Simulation summary

Ca6GeO8 (Fm-3m); r²SCAN; largest principal value of the r2SCAN BTE lattice thermal conductivity tensor at room temperature 8.71 W/mK; lattice thermal conductivity enhancement on isotopic purification at room temperature (r2SCAN) 1.3 %
CaGeSeO6 (#188), temperature: 300; r²SCAN; largest principal value of the r2SCAN BTE lattice thermal conductivity tensor at room temperature 18.87 W/mK; lattice contribution to the thermal conductivity at room temperature (directional average, single isotope per element, r2SCAN + BTE) 15.46 W/mK; 4-phonon to total scattering rate ratio for heat-carrying modes (phonon BTE, r2SCAN, 300 K) 4.5 %; MFP below which phonons contribute 50% of κ_lat at room temperature (r²SCAN, BTE) 50.7 nm; lattice thermal conductivity along the a axis at room temperature from the Boltzmann transport equation with r2SCAN 18.87 W/mK; phonon thermal conductivity along b at room temperature from r²SCAN Boltzmann transport calculations 18.87 W/mK
Na3Li3As2 (#164); r²SCAN; largest principal value of the r2SCAN BTE lattice thermal conductivity tensor at room temperature 1.99 W/mK
AlN (#225); r²SCAN+rVV10; largest principal value of the r2SCAN BTE lattice thermal conductivity tensor at room temperature 79.52 W/mK
ZnAl2SiN4 (#121), temperature: 300, grain: 20; r²SCAN; largest principal value of the r2SCAN BTE lattice thermal conductivity tensor at room temperature 72.42 W/mK; lattice contribution to the thermal conductivity at room temperature (directional average, single isotope per element, r2SCAN + BTE) 74.26 W/mK; 4-phonon to total scattering rate ratio for heat-carrying modes (phonon BTE, r2SCAN, 300 K) 2.3 %; MFP below which phonons contribute 50% of κ_lat at room temperature (r²SCAN, BTE) 350.0 nm; lattice thermal conductivity along the a axis at room temperature from the Boltzmann transport equation with r2SCAN 69.64 W/mK; phonon thermal conductivity along b at room temperature from r²SCAN Boltzmann transport calculations 69.64 W/mK
Mg3CdSb8 (#21), temperature: 300; r²SCAN+rVV10; largest principal value of the r2SCAN BTE lattice thermal conductivity tensor at room temperature 2.80 W/mK; lattice contribution to the thermal conductivity at room temperature (directional average, single isotope per element, r2SCAN + BTE) 2.20 W/mK; MFP below which phonons contribute 50% of κ_lat at room temperature (r²SCAN, BTE) 54.9 nm; lattice thermal conductivity along the a axis at room temperature from the Boltzmann transport equation with r2SCAN 1.88 W/mK; phonon thermal conductivity along b at room temperature from r²SCAN Boltzmann transport calculations 2.80 W/mK; lattice contribution to the c-axis thermal conductivity at room temperature from Boltzmann transport theory at the r2SCAN level 1.87 W/mK
behierite (TaBO4), temperature: 300; r²SCAN; largest principal value of the r2SCAN BTE lattice thermal conductivity tensor at room temperature 51.80 W/mK; lattice contribution to the thermal conductivity at room temperature (directional average, single isotope per element, r2SCAN + BTE) 46.16 W/mK; 4-phonon to total scattering rate ratio for heat-carrying modes (phonon BTE, r2SCAN, 300 K) 2.5 %; MFP below which phonons contribute 50% of κ_lat at room temperature (r²SCAN, BTE) 186.5 nm; lattice thermal conductivity along the a axis at room temperature from the Boltzmann transport equation with r2SCAN 43.10 W/mK; phonon thermal conductivity along b at room temperature from r²SCAN Boltzmann transport calculations 43.10 W/mK
KBa2AlTe4 (#62), temperature: 300; r²SCAN+rVV10; largest principal value of the r2SCAN BTE lattice thermal conductivity tensor at room temperature 0.39 W/mK; lattice contribution to the thermal conductivity at room temperature (directional average, single isotope per element, r2SCAN + BTE) 0.37 W/mK; 4-phonon to total scattering rate ratio for heat-carrying modes (phonon BTE, r2SCAN, 300 K) 16.7 %; MFP below which phonons contribute 50% of κ_lat at room temperature (r²SCAN, BTE) 5.5 nm; lattice thermal conductivity along the a axis at room temperature from the Boltzmann transport equation with r2SCAN 0.37 W/mK; phonon thermal conductivity along b at room temperature from r²SCAN Boltzmann transport calculations 0.39 W/mK
LiNbO2 (P63/mmc); r²SCAN; largest principal value of the r2SCAN BTE lattice thermal conductivity tensor at room temperature 27.82 W/mK
Al2Rh4O9 (P-3c1), temperature: 300; r²SCAN; largest principal value of the r2SCAN BTE lattice thermal conductivity tensor at room temperature 33.01 W/mK; lattice contribution to the thermal conductivity at room temperature (directional average, single isotope per element, r2SCAN + BTE) 31.63 W/mK; 4-phonon to total scattering rate ratio for heat-carrying modes (phonon BTE, r2SCAN, 300 K) 1.4 %; MFP below which phonons contribute 50% of κ_lat at room temperature (r²SCAN, BTE) 161.2 nm; lattice thermal conductivity along the a axis at room temperature from the Boltzmann transport equation with r2SCAN 33.01 W/mK; phonon thermal conductivity along b at room temperature from r²SCAN Boltzmann transport calculations 33.01 W/mK
Al4CO4 (#36); r²SCAN; largest principal value of the r2SCAN BTE lattice thermal conductivity tensor at room temperature 59.75 W/mK; lattice thermal conductivity enhancement on isotopic purification at room temperature (r2SCAN) 0.2 %
SrLaMgTaO6 (#7); r²SCAN; largest principal value of the r2SCAN BTE lattice thermal conductivity tensor at room temperature 3.76 W/mK
zinc-blende GeC (#216), temperature: 300, grain: 20; r²SCAN; largest principal value of the r2SCAN BTE lattice thermal conductivity tensor at room temperature 286.72 W/mK; lattice contribution to the thermal conductivity at room temperature (directional average, single isotope per element, r2SCAN + BTE) 1172.33 W/mK; 4-phonon to total scattering rate ratio for heat-carrying modes (phonon BTE, r2SCAN, 300 K) 2.0 %; MFP below which phonons contribute 50% of κ_lat at room temperature (r²SCAN, BTE) 436.3 nm; lattice thermal conductivity along the a axis at room temperature from the Boltzmann transport equation with r2SCAN 286.72 W/mK; phonon thermal conductivity along b at room temperature from r²SCAN Boltzmann transport calculations 286.72 W/mK
Dy3O4F (#166), temperature: 300; r²SCAN; largest principal value of the r2SCAN BTE lattice thermal conductivity tensor at room temperature 4.02 W/mK; lattice contribution to the thermal conductivity at room temperature (directional average, single isotope per element, r2SCAN + BTE) 3.61 W/mK; 4-phonon to total scattering rate ratio for heat-carrying modes (phonon BTE, r2SCAN, 300 K) 15.9 %; MFP below which phonons contribute 50% of κ_lat at room temperature (r²SCAN, BTE) 10.8 nm; lattice thermal conductivity along the a axis at room temperature from the Boltzmann transport equation with r2SCAN 4.02 W/mK; phonon thermal conductivity along b at room temperature from r²SCAN Boltzmann transport calculations 4.02 W/mK
Ge4Te3S (R-3m), temperature: 300; r²SCAN+rVV10; largest principal value of the r2SCAN BTE lattice thermal conductivity tensor at room temperature 3.85 W/mK; lattice contribution to the thermal conductivity at room temperature (directional average, single isotope per element, r2SCAN + BTE) 2.79 W/mK; 4-phonon to total scattering rate ratio for heat-carrying modes (phonon BTE, r2SCAN, 300 K) 7.0 %; MFP below which phonons contribute 50% of κ_lat at room temperature (r²SCAN, BTE) 34.7 nm; lattice thermal conductivity along the a axis at room temperature from the Boltzmann transport equation with r2SCAN 3.85 W/mK; phonon thermal conductivity along b at room temperature from r²SCAN Boltzmann transport calculations 3.85 W/mK
GaSbTe (Pnma), temperature: 300; r²SCAN; largest principal value of the r2SCAN BTE lattice thermal conductivity tensor at room temperature 9.58 W/mK; lattice contribution to the thermal conductivity at room temperature (directional average, single isotope per element, r2SCAN + BTE) 5.26 W/mK; 4-phonon to total scattering rate ratio for heat-carrying modes (phonon BTE, r2SCAN, 300 K) 8.5 %; MFP below which phonons contribute 50% of κ_lat at room temperature (r²SCAN, BTE) 50.7 nm; lattice thermal conductivity along the a axis at room temperature from the Boltzmann transport equation with r2SCAN 3.79 W/mK; phonon thermal conductivity along b at room temperature from r²SCAN Boltzmann transport calculations 9.58 W/mK
ZnGeN2 (#26), temperature: 300; r²SCAN; largest principal value of the r2SCAN BTE lattice thermal conductivity tensor at room temperature 84.37 W/mK; lattice contribution to the thermal conductivity at room temperature (directional average, single isotope per element, r2SCAN + BTE) 80.52 W/mK; 4-phonon to total scattering rate ratio for heat-carrying modes (phonon BTE, r2SCAN, 300 K) 3.9 %; MFP below which phonons contribute 50% of κ_lat at room temperature (r²SCAN, BTE) 412.3 nm; lattice thermal conductivity along the a axis at room temperature from the Boltzmann transport equation with r2SCAN 84.37 W/mK; phonon thermal conductivity along b at room temperature from r²SCAN Boltzmann transport calculations 59.75 W/mK
CsRb4SnP3 (#14); r²SCAN+rVV10; largest principal value of the r2SCAN BTE lattice thermal conductivity tensor at room temperature 0.52 W/mK
Sn3TeSe2 (#62), temperature: 300; r²SCAN+rVV10; largest principal value of the r2SCAN BTE lattice thermal conductivity tensor at room temperature 1.92 W/mK; lattice contribution to the thermal conductivity at room temperature (directional average, single isotope per element, r2SCAN + BTE) 1.11 W/mK; 4-phonon to total scattering rate ratio for heat-carrying modes (phonon BTE, r2SCAN, 300 K) 15.1 %; MFP below which phonons contribute 50% of κ_lat at room temperature (r²SCAN, BTE) 13.5 nm; lattice thermal conductivity along the a axis at room temperature from the Boltzmann transport equation with r2SCAN 0.60 W/mK; phonon thermal conductivity along b at room temperature from r²SCAN Boltzmann transport calculations 1.92 W/mK
Li2LuYFe2H12 (#115); r²SCAN; largest principal value of the r2SCAN BTE lattice thermal conductivity tensor at room temperature 5.28 W/mK
AlSbO4 (#65), temperature: 300; r²SCAN; largest principal value of the r2SCAN BTE lattice thermal conductivity tensor at room temperature 58.40 W/mK; lattice contribution to the thermal conductivity at room temperature (directional average, single isotope per element, r2SCAN + BTE) 44.39 W/mK; 4-phonon to total scattering rate ratio for heat-carrying modes (phonon BTE, r2SCAN, 300 K) 2.5 %; MFP below which phonons contribute 50% of κ_lat at room temperature (r²SCAN, BTE) 72.5 nm; lattice thermal conductivity along the a axis at room temperature from the Boltzmann transport equation with r2SCAN 27.69 W/mK; phonon thermal conductivity along b at room temperature from r²SCAN Boltzmann transport calculations 45.63 W/mK
GaAlGeSiAs2 (P3m1); r²SCAN; largest principal value of the r2SCAN BTE lattice thermal conductivity tensor at room temperature 52.88 W/mK
GaN (#136); r²SCAN; largest principal value of the r2SCAN BTE lattice thermal conductivity tensor at room temperature 182.74 W/mK
ThIrSb (#216), temperature: 300; r²SCAN; largest principal value of the r2SCAN BTE lattice thermal conductivity tensor at room temperature 1.71 W/mK; lattice contribution to the thermal conductivity at room temperature (directional average, single isotope per element, r2SCAN + BTE) 1.71 W/mK; 4-phonon to total scattering rate ratio for heat-carrying modes (phonon BTE, r2SCAN, 300 K) 15.3 %; MFP below which phonons contribute 50% of κ_lat at room temperature (r²SCAN, BTE) 6.9 nm; lattice thermal conductivity along the a axis at room temperature from the Boltzmann transport equation with r2SCAN 1.71 W/mK; phonon thermal conductivity along b at room temperature from r²SCAN Boltzmann transport calculations 1.71 W/mK